Computed values

LiRuGa2 (P4/mmm, #123) by GGA-PBEsol -> logarithmically averaged phonon energy ħω_log 17.5 meV, electron–phonon coupling constant times mean square phonon energy 127 meV²
Ti3MoC4 (Pm-3m, #221) by GGA-PBEsol -> logarithmically averaged phonon energy ħω_log 25.7 meV, λL (clean limit) 48 nm, ξ_clean 55 nm, relative width of the superconducting gap distribution on the Fermi surface 74 %, electron–phonon coupling constant times mean square phonon energy 1278 meV²
ScIr2Si2 (I4/mmm) by GGA-PBEsol -> logarithmically averaged phonon energy ħω_log 17.8 meV, λL (clean limit) 51 nm, ξ_clean 5236 nm, electron–phonon coupling constant times mean square phonon energy 230 meV²
SrAu4Tl (F-43m, #216) by GGA-PBEsol -> logarithmically averaged phonon energy ħω_log 5.5 meV, λL (clean limit) 60 nm, ξ_clean 80 nm, relative width of the superconducting gap distribution on the Fermi surface 33 %, electron–phonon coupling constant times mean square phonon energy 52 meV²
Na2PtH3 (P42/mmc, #131) by GGA-PBEsol -> logarithmically averaged phonon energy ħω_log 40.2 meV, electron–phonon coupling constant times mean square phonon energy 2009 meV²
SrRh3As (P4mm) by GGA-PBEsol -> logarithmically averaged phonon energy ħω_log 13.0 meV, λL (clean limit) 78 nm, ξ_clean 382 nm, electron–phonon coupling constant times mean square phonon energy 112 meV²
CaPdCd2 (Cmcm, #63) by GGA-PBEsol -> logarithmically averaged phonon energy ħω_log 10.2 meV, electron–phonon coupling constant times mean square phonon energy 55 meV²
KRu2As2 (I4/mmm) by GGA-PBEsol -> logarithmically averaged phonon energy ħω_log 12.8 meV, electron–phonon coupling constant times mean square phonon energy 98 meV²
Pb3Bi (Cmcm) by GGA-PBEsol -> logarithmically averaged phonon energy ħω_log 4.5 meV, λL (clean limit) 48 nm, ξ_clean 93 nm, relative width of the superconducting gap distribution on the Fermi surface 33 %, electron–phonon coupling constant times mean square phonon energy 42 meV²
CaAcSb (I4/mmm) by GGA-PBEsol -> logarithmically averaged phonon energy ħω_log 9.0 meV, electron–phonon coupling constant times mean square phonon energy 35 meV²
CuTiS2 (R3m, #160) by GGA-PBEsol -> logarithmically averaged phonon energy ħω_log 16.0 meV, λL (clean limit) 65 nm, ξ_clean 112 nm, relative width of the superconducting gap distribution on the Fermi surface 70 %, electron–phonon coupling constant times mean square phonon energy 292 meV²
Tl2Cu2Se3 (I4/mmm, #139) by GGA-PBEsol -> logarithmically averaged phonon energy ħω_log 7.6 meV, λL (clean limit) 68 nm, ξ_clean 361 nm, relative width of the superconducting gap distribution on the Fermi surface 77 %, electron–phonon coupling constant times mean square phonon energy 70 meV²
TaSiP (P4/nmm) by GGA-PBEsol -> logarithmically averaged phonon energy ħω_log 22.0 meV, electron–phonon coupling constant times mean square phonon energy 234 meV²
CuBe3 (P63/mmc, #194) by r²SCAN -> logarithmically averaged phonon energy ħω_log 36.9 meV, clean-limit London penetration depth (r2SCAN) 29 nm, intrinsic coherence length ξ0 from r²SCAN 894 nm, relative width of the superconducting gap distribution on the Fermi surface (r2SCAN functional) 62 %, λ⟨ω²⟩ (r2SCAN) 1004 meV²
CaCuH (Cmcm, #63) by GGA-PBEsol -> logarithmically averaged phonon energy ħω_log 12.9 meV, λL (clean limit) 61 nm, ξ_clean 4093 nm, electron–phonon coupling constant times mean square phonon energy 628 meV²
NaCuH3 (Pm-3m, #221) by GGA-PBEsol -> logarithmically averaged phonon energy ħω_log 85.6 meV, λL (clean limit) 39 nm, ξ_clean 290 nm, relative width of the superconducting gap distribution on the Fermi surface 21 %, electron–phonon coupling constant times mean square phonon energy 4629 meV²